Computed values

| crystal | space group | system | method | volume [Å³/atom] |
|---|---|---|---|---|
| PbHgTe<sub>2</sub> | C2/m | atomic ordering with C2/m symmetry | DFT-PBEsol | 30.1 |